Compound	Symmetry	System	Method	Remark	Result
Al7BN8	Cm	Pt interstitial, chemically ordered alloy	DD-RSH-CAM	-	Pt–N nearest-neighbour bond length for charge +4 2.07 angstrom; Pt–N nearest-neighbour bond length for charge +2 1.82 angstrom; Pt–B nearest-neighbour bond length for charge +1 1.93 angstrom; Pt–B nearest-neighbour bond length for charge 0 1.90 angstrom; Pt–B nearest-neighbour bond length for charge -2 1.92 angstrom; Pt–B nearest-neighbour bond length for charge -4 1.93 angstrom
SrF2 (111)	-	reaction Sr(CH3COO)* + F* + CH3COOH(g) → Sr(CH3COO)2* + HF(g) at a top Sr atom (originally bonded to 7 F), cell area 1.29 nm²	HSE06-D3(BJ)//r2SCAN+rVV10	not checked against measurements	ΔE of ligand uptake 0.02 eV
freestanding Hf0.5Zr0.5O2 membrane with (101) faces and 8 cation layers, derived from the polar oIII polymorph (Pca2_1)	-	P ∥ c, alternating Hf/Zr planes, 1 HCl(ads)/37 Å² on each face	r2SCAN+rVV10	not checked against measurements; it may have no barrier to the lower form; only metastable	mean bond length in cation plane 1 from the P+ surface 2.128 angstrom; mean bond length in cation plane 2 from the P+ surface 2.121 angstrom; mean bond length in cation plane 3 from the P+ surface 2.132 angstrom; mean bond length in cation plane 4 from the P+ surface 2.124 angstrom; mean bond length in cation plane 5 from the P+ surface 2.126 angstrom; mean bond length in cation plane 6 from the P+ surface 2.130 angstrom
clean GaN(10-10)	-	reaction Ga(CH3)3(g) → Ga(CH3)2* + CH3* (dissociative adsorption; Ga(CH3)2 goes to the N atom and CH3 to the Sc atom) at two bonded surface atoms (bare Sc and bare N), 1.32 nm² cell	rev-vdW-DF2//r2SCAN+rVV10	not checked against measurements	adsorption energy prior to reaction, negative for binding -1.97 eV
single zirconium adatom at the B-type step edge, with its triangular microfacet, on iridium (111)	-	-	transition-state theory on RPBE with r2SCAN+rVV10's prefactor	the same calculation in r2SCAN+rVV10 missed its lab check on barriers	Γ_edge per path for hops along the step foot at 25 °C 6200 s⁻¹; Γ_edge per path for hops along the step foot at 100 °C 310000 s⁻¹; Γ_edge per path for hops along the step foot at 250 °C 2.7e+07 s⁻¹; Γ_edge per path for hops along the step foot at 400 °C 3.3e+08 s⁻¹
the aqueous cleavage of the Si-O bond of Si(OH)2-O in the ring Si(OH)2O(SiH2O)2 (a cluster model of strained SiO2) by HF with HCl	-	3 further explicit waters, etchant at 1 mol/L, its parts already together, associative path	r2SCAN-D4/SMD//B3LYP-D4	this method missed its lab check; in ωB97M-V/SMD it lies below a neighboring minimum, so is no barrier from that side; the vibrations don't confirm a saddle	G_rel of the 2nd TS (H transfer, 25 °C, reference: reactants at infinite separation) 41.7 kJ mol⁻¹
MgCp2 adsorbed on bare β-Ga2O3(010)	-	molecular adsorption, coverage 0.73 nm⁻²	rev-vdW-DF2//r2SCAN+rVV10	not checked against measurements; partly dissociated, with a bond stretched by over 18%; the surface is metastable, as it has a lower form; a bond of the surface opens	binding energy to the surface (negative if bound) -3.95 eV
bare Cu(100)	-	ordered monolayer of the sulfonic acid C4H10O3S (R-SO3H → RSO3* + ½ H2, R = butyl), 5.26 molecules per nm², 2 per cell	BEEF-vdW on rev-vdW-DF2 geometries	not checked against measurements	energy of reaction per attached molecule starting from the unfunctionalised substrate and the gas (negative if downhill) -0.97 eV; work function of the bare surface 4.74 eV
amorphous In-Ga-Zn oxide (In:Ga:Zn = 1:4:1)	-	In atom (bonded to 6 O; 3.24 Å from the defect) at an O vacancy (charge +2; the missing O was bonded to 1 In and 2 Ga; nearest metals In at 1.8 Å, Ga at 2.2 Å, Ga at 2.5 Å, In at 3.2 Å and Ga at 3.5 Å)	r2SCAN	such values missed their lab check, which had only other elements; a learned potential made the glass; includes a lasting rearrangement of the glass	¹¹⁵In C_Q -70 MHz; asymmetry η_Q of the quadrupole coupling tensor 0.11
the transition state of the gas-phase protolysis Ir(cod)Cp + HCOOH → Ir(HCOO)(cod) + CpH	-	singlet path; cod: 1,5-cyclooctadiene	ωB97X-D3(BJ)	-	imaginary frequency ν‡ (absolute value) 1578 1/cm; sum of Hirshfeld atomic charges Σq over the fragment from reactant 1 0.06 e
a-GaZnO (Ga:Zn = 1:5)	-	H atom (of a hydroxyl; nearest O at 0.995 and 1.65 Å; its O has Zn at 2.04 Å (which has 4 O), Zn at 2.12 Å (5 O), Zn at 2.34 Å (4 O)) at interstitial H (charge -1; as a hydroxyl; nearest metals Zn at 2.3 Å, Zn at 2.4 Å, Zn at 2.5 Å, Ga at 2.5 Å and Zn at 2.7 Å)	HSE06 on r2SCAN geometries	such values missed their lab check, which had only other elements; a learned potential made the glass; metals trap two of the electrons, and in HSE06 such forms are almost never as stable as charge +1; includes a lasting rearrangement of the glass	C_Q (e²qQ/h) of ²H 0.202 MHz; asymmetry η_Q of the quadrupole coupling tensor 0.05
reaction of SiCl(CH3)3 with HI to form SiClI(CH3)2 and CH4 in the gas phase	-	-	r2SCAN-D4//ωB97X-D3(BJ)	-	Δ_rH(298 K) -83.2 kJ mol⁻¹
aluminum nitride	-	Al-site Pd, charge +2, spin 1/2, about Cs symmetry, nucleus: N with 3 Al at 1.94 to 1.96 Å and 1 Pd at 1.96 Å, 1.96 Å from the atom with the most spin	HSE06	-	¹⁴N principal hyperfine coupling constant (smallest in magnitude) -1.41 MHz; ¹⁴N A-tensor eigenvalue of intermediate magnitude -2.85 MHz; largest-magnitude principal value of the ¹⁴N hyperfine tensor 7.93 MHz; core-polarization contribution to the ¹⁴N isotropic hyperfine coupling constant -2.36 MHz
amorphous indium gallium zinc oxide with an atomic ratio of In:Ga:Zn = 3:2:1	-	O atom (bonded to 2 In, 1 Ga and 1 Zn; 3.26 Å from the defect) at an O vacancy (charge +2; the missing O was bonded to 1 In, 1 Ga and 1 Zn; nearest metals In at 2.2 Å, Ga at 2.5 Å, Zn at 2.7 Å, Zn at 2.7 Å and In at 3.5 Å)	HSE06 on r2SCAN geometries	such values missed their lab check; a learned potential made the glass	oxygen-17 quadrupolar coupling C_Q -2.37 MHz
S at the (20-21)[1-210] symmetric tilt grain boundary in hcp Ru	-	substituting for Ru 1.3 Å from the boundary plane, one solute atom per 0.72 nm²	r2SCAN	this method missed its lab check	segregation energy ΔE_seg from a bulk Ru substitutional site (negative if bound) -0.86 eV
hydrogen-terminated Si(110) surface with one H atom bonded to each topmost Si	-	reaction Si-H* + AlMe3 → Si-AlMe2* + CH4 (ligand exchange on a hydrogen-ended surface), simulation cell of area 1.25 nm²	rev-vdW-DF2//r2SCAN+rVV10	not checked against measurements	activation energy from the adsorbed state 1.05 eV; barrier height measured from the separated reactants 0.58 eV; reverse activation energy relative to the adsorbed products 1.41 eV; effective activation barrier E_eff (maximum height of any state above any preceding state, desorption included) 1.05 eV
bare ZrN(100)	-	ordered monolayer of the amine C8H19N (R-NH2 → RNH2*, R = octyl)	r2SCAN+rVV10 on rev-vdW-DF2 geometries	not checked against measurements; a small difference, which magnifies errors	grafting energy per additional molecule between grafting densities of 3.18 and 3.82 nm⁻² (negative = favourable) -1.5 eV; grafting energy per additional molecule between grafting densities of 3.82 and 4.77 nm⁻² (negative = favourable) -1.3 eV
hydroxylated α-cristobalite SiO2(101) (single silanols, 4.9 OH/nm²)	-	C atom (bonded to 3 H and Ga; one of 2 alike) of intact adsorbed GaMe2(OiPr), coverage 0.61 × 10¹⁴ cm⁻²	r2SCAN ΔSCF on r2SCAN+rVV10 geometries	not checked against measurements	core-level C 1s binding-energy shift (relative to C bonded to 3 H and Ga in gaseous GaMe2(OiPr), a mean over 2 such atoms) -0.63 eV; initial-state part of the C 1s shift (relative to C bonded to 3 H and Ga in gaseous GaMe2(OiPr), a mean over 2 such atoms) 0.11 eV; final-state (screening) part of the C 1s shift (relative to C bonded to 3 H and Ga in gaseous GaMe2(OiPr), a mean over 2 such atoms) -0.74 eV
wurtzite Al0.67Sc0.33N(0001) capacitor with Ru(0001) electrodes under short-circuit boundary conditions	-	8 cation planes thick, ordered alloy with zigzag chains of the rarer cation, hcp Ru strained to fit the film, abrupt single-domain model, with 1/3 N added for each outermost cation at its top interface, at the bottom electrode	RPBE on r2SCAN+rVV10 geometries	the same calculation in r2SCAN+rVV10 missed its lab check; includes any change in the interface's bonding	change in electron barrier height on polarisation reversal (pointing away from the electrode minus towards it) -0.28 eV
a regular Hf-O bond near the interface of amorphous HfO2 on amorphous SiO2 (model 2)	-	0.9 Å into the amorphous HfO2 from interface 1, total charge 0, reaction: among the atoms of Hf-O + H2, a step that breaks Hf-O and H-H and forms Hf-O, Hf-H, Hf-O and O-H	RPBE + transition-state theory with a kT/h prefactor	one path at one site in one model; a more direct path may be much lower; may include a change elsewhere in the stack; not checked against measurements	order of magnitude, log10(k/s⁻¹), of the forward rate with zero-point vibrational energy correction at 125 °C 3.9; order of magnitude, log10(k/s⁻¹), of the forward rate with zero-point vibrational energy correction at 400 °C 7.8
interstitial O near the interface of SiO2 on 4H-SiC(1-100)	-	0.0 Å into the 4H-SiC from interface 2, bonded to 2 Si at charge +1, bonded to 2 Si at charge -2	HSE06	one site in one model; its rebonding leaves an atom further out short of a bond; the defect moves or rebonds away from this site; its depth differs with its charge; this method missed its lab check	effective Hubbard correlation energy U of the defect at charge 0 3.62 eV; effective Hubbard correlation energy U of the defect at charge -1 -1.70 eV
bixbyite indium oxide	Ia-3	O-site P, 1×10²⁰ cm⁻³ defects in the +3 charge state, P displaced on relaxation into an interstitial–vacancy-like pair, without phonon–carrier scattering	HSE06 (partly with r2SCAN force constants) + T-matrix and Boltzmann transport	the same calculation in r2SCAN missed its lab check on dopants that give free carriers; the defect's scattering is probably a little low	thermal conductivity (lattice part, 200 K) 10.8 W/m-K; thermal conductivity (lattice part, 400 K) 6.22 W/m-K; thermal conductivity (lattice part, 600 K) 4.68 W/m-K
gaseous CoCl2(thf)	-	name: dichloro(tetrahydrofuran)cobalt	G0W0@ωB97X-D3(BJ)//ωB97X-D3(BJ)	not checked against measurements	ionization energy of occupied level 1, counted from the highest, degenerate levels grouped 9.9 eV; ionization energy of occupied level 2, counted from the highest, degenerate levels grouped 10.2 eV; ionization energy of occupied level 3, counted from the highest, degenerate levels grouped 10.4 eV; ionization energy of occupied level 4, counted from the highest, degenerate levels grouped 10.5 eV; ionization energy of occupied level 5, counted from the highest, degenerate levels grouped 10.9 eV; ionization energy of occupied level 6, counted from the highest, degenerate levels grouped 11.0 eV
first intermediate in the aqueous cleavage of the Ge-Ge bond of Ge(OGeH3)2(GeH3)-GeH3 (a cluster model of germanium under its native oxide) by F⁻	-	3 further explicit waters, etchant at 1 mol/L, direct path with no adduct; at this point: with the bond broken and a new group on the center	ωB97M-V/SMD//B3LYP-D4	-	net atomic charge of the germanium centre from intrinsic atomic orbitals 1.36 e; leaving Ge atom charge (IAO) -0.40 e; bond order (Wiberg) of the new Ge–F linkage 0.58